cubic Bi1 Pd1 Se1 (space group P213, No. 198) by r2SCAN meta-GGA => volume per atom 22.9 A^3/atom
LuNi (space group Pnma), (001) surface, no spin by r2SCAN meta-GGA => specific surface energy 1.48 J/m²
orthorhombic Ba1 Ca1 H4 (space group Pnma, No. 62) by r2SCAN meta-GGA => theoretical band gap 2.01 eV
triclinic La5 N1 Se4(-121) surface (space group P-1, No. 2) by r2SCAN meta-GGA (remark: on (−121), N next to La, H to N) => energy of dissociatively adsorbed NH3 with adjacent fragments, using the r²SCAN functional -1.36 eV
orthorhombic C2 Nb1 Th1 (space group Pnma, No. 62) by DFT (PBEsol) => rigidity modulus 113 GPa, elastic modulus (E) 288 GPa
orthorhombic Cs1 Mg1 Tb1 Te3 (space group Cmcm, No. 63) by r²SCAN+rVV10 => formation energy -1.47 eV per atom
Ba3CaMgSi2N6 (space group Fdd2) by r2SCAN meta-GGA => theoretical density 4.73 g/cm^3, energy relative to the most stable decomposition products 25 meV atom⁻¹, energy of cohesion 4.87 eV per atom
tetragonal F6 Mg2 Ru1 (space group P42/mnm, No. 136) by r2SCAN meta-GGA => bulk modulus 112 GPa
monoclinic Bi2 Sb1 Se4 (space group C2/m, No. 12) by r²SCAN+rVV10 => theoretical density 6.75 g/cm^3, energy relative to the most stable decomposition products 129 meV atom⁻¹, energy of cohesion 2.92 eV per atom, density of states at the Fermi level 0.28 per eV per atom
hexagonal Be4 H3 Zr2(0001) surface (space group P6/mmm, No. 191) by r2SCAN meta-GGA => specific surface energy 2.10 J/m²
monoclinic Ge1 Rb8 S16 Zn11 (space group C2, No. 5) by r2SCAN meta-GGA => volume per atom 24.5 A^3/atom
orthorhombic Cd14 Se16 Sn1 (space group Cmm2, No. 35) by r²SCAN+rVV10 => theoretical density 5.55 g/cm^3, energy relative to the most stable decomposition products 23 meV atom⁻¹, energy of cohesion 2.78 eV per atom
B2SbAs (space group I-42d) by HSE06+D3 => formation energy 0.10 eV per atom
LaYN2 (space group Pnma) by r2SCAN meta-GGA => volume per atom 19.2 A^3/atom
monoclinic Ga1 O48 W12 Y11 (space group Cm, No. 8) by r²SCAN+U (remark: the magnetic order is undecided) => site magnetic moment (max.) 0.43 μB, Js 0.15 T, ferromagnetic stabilization energy relative to the lowest competing magnetic order 0.0 meV per magnetic atom
monoclinic In4 S6 Se2 Sn1 (space group Cm, No. 8), Ag_i by r²SCAN+rVV10 (remark: may include the filling of a band) => binding energy for single-Ag insertion 0.08 eV
HfRuTe4 (space group Pnma), (001) surface by r²SCAN+rVV10 => specific surface energy 0.67 J/m²
rhombohedral Te8 Tm5 (space group R-3m, No. 166) by r²SCAN+rVV10 (remark: 4f moments left out) => magnetization M 0.00 μB per atom
Bi4Ge5BO17F (space group P1) by DFT (PBEsol) => formation energy -1.67 eV per atom
tetragonal Cu1 Ga1 Te4 Zn2 (space group I-42m, No. 121) by r²SCAN with spin-orbit coupling => split-off energy Δ0 at the VBM in r²SCAN 0.621 eV, r2SCAN spin splitting at the valence band maximum 0.000 meV, linear-in-k spin-splitting parameter of the valence band edge from r²SCAN 0.08 eV Å, Rashba-like share of the spin pattern at the top of the valence band (r2SCAN meta-GGA) 0.00 %, single-axis spin fraction at the valence band edge in r²SCAN 50 %
cubic F1 Li3 Po1 (space group Pm-3m, No. 221) by r²SCAN+rVV10 => theoretical density 5.31 g/cm^3, energy relative to the most stable decomposition products 80 meV atom⁻¹, energy of cohesion 3.43 eV per atom
monoclinic As1 Ge1 (space group C2/m, No. 12) by r2SCAN meta-GGA => bulk modulus 23 GPa
orthorhombic O6 Sc4 Yb1 (space group Cmcm, No. 63) by DFT (PBEsol) => theoretical density 5.98 g/cm^3, energy relative to the most stable decomposition products 17 meV atom⁻¹, density of states at the Fermi level 0.35 per eV per atom
TiZn16Sn7Si8P32 (space group P-4) by r²SCANh => magnetization M 0.00 μB per atom